Calculated properties

the reaction Ni(dmap)2* → Ni(CH3N(CH3)CHCH(CH3)O)(dmap)* + H* on Ni/Si-terminated NiSi(111) precovered with 1.3 dmap per nm², 1.54 nm² cell, dmap: 1-dimethylamino-2-propoxide by optB88-vdW//rev-vdW-DF2 (remark: the same calculation in rev-vdW-DF2 missed its lab check on clean surfaces' barriers; the clean surface was searched harder than the layer; further bonds break past the saddle) → energy of the transition state less that on the clean surface, both relative to the gas -0.29 eV
alpha-aluminum(III) oxide, N–Mg complex (N_O–Mg_Al), ground-state configuration in each charge state by DFT (r2SCAN) (remark: not checked against measurements) → relaxation volume (charge +1, Fermi level at the valence band top) 8.5 Å³, relaxation volume (charge +1, Fermi level at the conduction band bottom) 16.5 Å³
wurtzite AlN in P63mc, Ga on Al's site next to interstitial N, charge +1, spin 1, about Cs symmetry, nucleus: Ga with 4 N at 1.89 to 1.96 Å, part of the defect, 1.96 Å from the atom with the most spin by DD-PBE0 on HSE06 geometries → quadrupole coupling eQVzz/h of ⁶⁹Ga 47.7 MHz, net spin on the atom (in its Voronoi cell) 0.031 electrons
a-GaZnO (Ga:Zn = 1:2), O atom (bonded to 1 Ga and 3 Zn; 3.54 Å from the defect) at interstitial H (charge +1; as a hydroxyl; nearest metals Zn at 2.3 Å, Zn at 2.4 Å, Ga at 2.5 Å, Zn at 2.8 Å and Zn at 3.0 Å) by DFT (r2SCAN) (remark: not checked against measurements; a learned potential made the glass; without the cell's charged background, about 0.2 eV higher per unit of positive charge; with the core hole its sign may differ) → initial-state O 1s binding-energy shift (relative to its element's mean in the defect-free film) 0.36 eV, initial-state O 1s binding-energy shift (relative to the same atom without the defect) 0.06 eV
ordered Ga0.5Al0.5Sb in P-4m2, tetragonal, substitutional Ru on the Al site (Ru_Al), chemically ordered alloy by hybrid DFT (HSE06) (remark: spin-orbit coupling matters here, and is left out; less sure for a partly filled d or f shell) → transition level above valence band (+1/0) 0.43 eV, transition level below conduction band (+1/0) 0.67 eV, transition level above valence band (0/-1) 0.75 eV, transition level below conduction band (0/-1) 0.34 eV
Nb3B4 in Immm, orthorhombic by r²SCAN + spin-orbit coupling (remark: not checked against measurements) → Fermi surface area summed over both spins 28.9 Å⁻², mean Fermi velocity 7.25 ×10⁵ m/s, density of states at the Fermi level 0.277 states/(eV atom)
N diffusion along the coincidence interface of Mo(110) with TiN(001), coincidence-site match of 12:10 surface cells, θ = 26.2°, TiN strain -1.9%, -4.1% by DFT (r2SCAN) (remark: this method missed its lab check; an idealized interface) → energy of the substitutional N above the most stable state of N there 1.22 eV, energy of the interstitial N above the most stable state of N there 0.00 eV
reaction Cu(iPr-amd)* → Cu* + iPr-amd* on Al-terminated θ-CuAl2(001) precovered with 5.5 C2H5 per nm², 1.83 nm² cell, iPr-amd: N,N'-diisopropylacetamidinate by optB88-vdW//rev-vdW-DF2 (remark: the same calculation in rev-vdW-DF2 missed its lab check on clean surfaces' barriers; the surface itself rearranges; the layer rearranges into a higher form than its reference, and a lower one may exist; an adsorbed state may be short-lived) → activation barrier from the adsorbed reactant 1.10 eV
rhombohedral yttrium oxide fluoride, Cr at an interstitial site (Cr_i) by r²SCAN with HSE06 band edges (remark: a lower state may be missing; an unsure finite-size correction) → zero phonon line (electron capture at charge +3) 3.90 eV, relaxation energy (electron capture at charge +3) 2.24 eV, emission width at 300 K (electron capture at charge +3) 0.90 eV
aluminium antimonide (AlSb) in F-43m, cubic, lattice Sb atom given an initial recoil energy, individual trajectory, 144-atom cell, T = 0 K, struck atom bound to 4 Al atoms and given 10.9 eV of kinetic energy, directed about 3° from [-1-1-1] and 3° from the direction of a bonding partner, Al atom 2.7 Å forward along the recoil axis at a lateral offset of 0.1 Å by DFT (r2SCAN) (remark: not checked against measurements) → energy stored in the relaxed damage 4.63 eV
(001) surface of β (C2/m) Ga2O3, bare, lowest termination found by r²SCAN+rVV10 (remark: not checked against measurements) → surface energy 1.87 J/m²
zinc-blende indium monophosphide in F-43m, cubic, La diffusing interstitially, path: the lowest for long-range travel, charge +3 by DFT (PBEsol) (remark: a rival form or path lies close; the same calculation in r2SCAN missed its lab check) → lowest principal value of the saddle's elastic dipole less the ground state's orientation average (positive if it expands the crystal) -5.3 eV, middle principal value of the saddle's elastic dipole less the ground state's orientation average (positive if it expands the crystal) -2.4 eV, highest principal value of the saddle's elastic dipole less the ground state's orientation average (positive if it expands the crystal) -1.2 eV
PH3 adsorbed on bare TiC(100), coverage 0.82 per nm², intact by rev-vdW-DF2 (remark: at best metastable, as a reacted form is lower in r2SCAN+rVV10) → shortest bond from adsorbate P to surface Ti 2.64 Å
anatase TiO2 (I41/amd) with Ta on 6.25% of the Ti sites (1.8×10²¹ cm⁻³), periodic array of neutral dopants, at the undoped r2SCAN lattice, no spin-orbit coupling by DFT (r2SCAN) (remark: not checked against measurements) → dopant scattering potential for electrons (rms matrix element times cell volume, between states 0.66 Å⁻¹ apart and 0.12 eV from the band edge) 2 eV Å³
a 4-atom Re cluster on α-cristobalite SiO2(101) with 2.4 OSiMe3 and 2.4 OH per nm², lowest heaped or upright form by r²SCAN+rVV10 (remark: may include a change of the surface itself; an atom lies within the surface) → shortest Re-Re distance within the cluster 2.25 Å, shortest distance to a surface H atom 2.03 Å, net Bader charge on the cluster 0.22 e, net Hirshfeld spin moment on the cluster 1.8 μB, adhesion energy against the free cluster frozen in this shape (positive if bound) 2.50 eV
polar orthorhombic (Pca21) HfO2 with Ca on 6.25% of the cation sites and Ta on 12.5% of the cation sites, stress-free, one quasi-random Hf26Ta4Ca2O64 cell, single domain, axis 1 the long one and 3 along the polarization as counted from fluorite by r²SCAN+rVV10 (remark: not checked against measurements; the atoms moved further after the cell was relaxed, which leaves some stress) → elastic constant C11 378 GPa, elastic constant C22 395 GPa, elastic constant C33 377 GPa, elastic constant C23 129 GPa, elastic constant C13 110 GPa, elastic constant C12 147 GPa
the reaction N2O* → NO* + N* on Ir(111) precovered with 3.1 acac per nm², 1.61 nm² cell, acac: acetylacetonate by harmonic transition-state theory on r²SCAN+rVV10//rev-vdW-DF2 (remark: the same calculation in rev-vdW-DF2 missed its lab check on clean surfaces' barriers; the layer rearranges into a lower form than its reference; the layer has a lower arrangement that the search missed; the barrier may be far too high, as the path may not begin at the reactant's lowest pose; the search may have missed a lower arrangement of the layer) → log10 of the backward rate constant in s⁻¹ (300 °C, per site at unit coverages) -1.9
ruthenium monosilicide (RuSi) in Pm-3m, cubic, Y diffusing by the vacancy mechanism, on the Si sublattice, in a pair with one Si vacancy by optB86b-vdW on r²SCAN geometries (remark: not checked against measurements) → solute-vacancy binding energy (positive if they attract) 0.07 eV
a shorted capacitor of polar (Pca21) Hf0.5Zr0.5O2 (001) between Ti-ended TiN(111) electrodes, 8 cation planes thick, ordered alloy, rock-salt TiN strained to fit the film, abrupt single-domain model, polarization counted from cubic fluorite, with 1/2 F added for each outermost cation at its top interface, polarized away from the top interface by r²SCAN+rVV10 (remark: the same calculation in HSE06 missed its lab check) → electron barrier (interface that the polarization points away from) 0.65 eV, electron barrier (interface that the polarization points toward) 0.39 eV
rhodium aluminide (RhAl) in Pm-3m, cubic, random substitution of aluminum by silicon, 12% of Al sites, equivalent to 6.1 per 100 total lattice sites by DFT (PBEsol) → root-mean-square displacement of the atoms from their lattice sites 0.04 Å, largest principal strain against the perfect crystal at equal volume (in any cell, uncertain by up to 2 points) 0.4 %
m-hafnium(IV) oxide, Sc–Mg complex (Sc_Hf–Mg_Hf), ground-state configuration in each charge state by DFT (r2SCAN) (remark: the supercell may bias an open shell's anisotropy; not checked against measurements) → slope of the formation energy with tensile biaxial strain in the (001) plane (charge 0) 5 meV/%, slope of the formation energy with tensile strain under uniaxial stress along [100] (charge 0) -63 meV/%
3C-carborundum, substitutional vanadium on the Si site, net spin moment: 0 μB for charge +1, 1 μB for charge 0 by DFT (r2SCAN) (remark: such values missed their lab check) → relaxation energy (charge +1, from the geometry of charge 0) 0.31 eV, Huang Rhys factor (charge +1, from the geometry of charge 0) 3.5, effective phonon energy (charge +1, along the +1/0 configuration coordinate) 80 meV, relaxation energy (charge 0, from the geometry of charge +1) 0.31 eV, Huang Rhys factor (charge 0, from the geometry of charge +1) 3.6, effective phonon energy (charge 0, along the +1/0 configuration coordinate) 80 meV
silicon carbodiimide nitride (Si2CN4) in Aea2, orthorhombic, substitutional Cr on the C site (Cr_C) by r²SCAN with HSE06 band edges (remark: less sure for a partly filled d or f shell; an unsure finite-size correction; the carriers may be the host's own; a charge may not be stable; the host's gap may be too narrow; this method missed its lab check) → transition level above valence band (-2/-3) 5.20 eV, transition level below conduction band (-2/-3) 0.57 eV
TaN in P-62m, dissolved Y, rich limits set by the pure elements or spontaneous vacancies, ignoring other compounds by DFT (r2SCAN) (remark: this method missed its lab check; may not be converged with the cell's size; this route is in doubt) → equilibrium activation energy of diffusion by Ta vacancies, from its most stable site (Ta-rich) 6.73 eV, equilibrium activation energy of diffusion by Ta vacancies, from its most stable site (N-rich) 4.03 eV
copper (Cu) in Fm-3m, cubic, substitutional Co-Ti pair (both on Cu sites), spin-up/spin-down pair at r = 2.48 Å, sites 2.53 Å apart in the undistorted lattice, 4 matrix atoms neighbouring both, periodic cell of 108 sites by RPBE on rescaled r²SCAN geometries (remark: the same calculation in r2SCAN missed its lab check on indium's pairs in Cu and Ag; the functionals find different magnetic states) → binding energy (positive if they attract) 0.385 eV
the gas-phase silylation WOF4 + SiH2Cl2 → WO(SiHCl2)F3 + HF by transition-state theory with Eckart tunneling on ωB97M-V//ωB97X-D3(BJ) (ωB97X-V for some structures) (remark: not checked against measurements) → log10 of the reaction probability per collision (100 °C, high-pressure limit) -33.4, log10 of the reaction probability per collision (200 °C, high-pressure limit) -27.4, log10 of the reaction probability per collision (300 °C, high-pressure limit) -23.5, log10 of the reaction probability per collision (400 °C, high-pressure limit) -20.7
MoCl3–Cl bond-breaking step MoCl4* → MoCl3* + Cl* on Si-terminated t-MoSi2(112) with 6.5 CH3 nm⁻² preadsorbed, 1.24 nm² of surface per periodic cell by harmonic transition-state theory on r²SCAN+rVV10//rev-vdW-DF2 (remark: the same calculation in rev-vdW-DF2 missed its lab check on clean surfaces' barriers; the surface itself rearranges; the layer rearranges into a higher form than its reference, and a lower one may exist; the layer has a lower arrangement that the search missed; may include a further rebuilding of the surface; may be too fast, as any rise to the separated fragments isn't counted) → log10 of the forward rate constant in s⁻¹ (200 °C) 7.5, log10 of the forward rate constant in s⁻¹ (300 °C) 8.4, log10 of the forward rate constant in s⁻¹ (400 °C) 9.0
decomposition of WCl6* to WCl5* + Cl* over silicon-terminated tetragonal WSi2(112) with preadsorbed iodine (4.8 atoms/nm²), 1.24 nm² of surface per periodic cell by r²SCAN+rVV10//rev-vdW-DF2 (remark: the same calculation in rev-vdW-DF2 missed its lab check on clean surfaces' barriers; the layer rearranges into a higher form than its reference, and a lower one may exist; the saddle has no imaginary mode on a rigid slab) → activation barrier from the adsorbed reactant 0.23 eV
HF adsorbed on Si-terminated IrSi(011) (axes b < a < c) precovered with 10.2 F per nm², 1.57 nm² cell by rev-vdW-DF2 (remark: the surface itself rearranges; the layer rearranges into a lower form than its reference; an adsorbed state may be short-lived; the layer has a lower arrangement that the search missed; the search may have missed a lower arrangement of the layer; may include a further rebuilding of the surface) → F-H bond length within the adsorbate 0.95 Å
model structure 3 for the SiO2-on-Si(001) system, Si atom (bonded to 3 O at 1.63 to 1.65 Å and 1 Si at 2.53 Å; 1.3 Å from the defect's centre; 4.6 Å into the amorphous SiO2 from the interface) at an O vacancy (charge 0; 5.6 Å into the amorphous SiO2 from the interface) in a stack by hybrid DFT (HSE06) (remark: one small model of the interface) → intrinsic-atomic-orbital (IAO) charge of Si (ground state) 1.40 e
V_Si near the fully strained Si0.5Ge0.5/Si(001) heterointerface, 4.8 Å into the Si from interface 1, at a site bonded to 4 Si, Fermi level at the VBM of Si0.5Ge0.5, against Si by hybrid DFT (HSE06) (remark: one site in one model; a nearby site is lower; a lower state of another sort isn't counted; not checked against measurements) → formation energy (charge +2) 4.95 eV
gaseous Si(CH2Ph)Cl3, name: (benzyl)trichlorosilane by binary-encounter-Bethe (BEB) theory on G0W0 levels//ωB97X-D3(BJ) (remark: this method missed its lab check) → peak total electron-impact ionization cross section 29.4 Å²